DFT results

* O interstitial near the amorphous ZrO2/amorphous Al2O3 interface, 1.5 Å into the amorphous Al2O3 from interface 1, bonded to 1 Al + 3 Zr at charge +2, bonded to 3 Al + 1 Zr at charge -2: HISS (remark: one site in one model; a metastable level in HSE06; the defect moves or rebonds away from this site; its depth differs with its charge; the same calculation in HSE06 missed its lab check) transition level above valence band of amorphous ZrO2 (+2/+1) 1.99 eV, transition level above valence band of amorphous ZrO2 (+1/0) 1.09 eV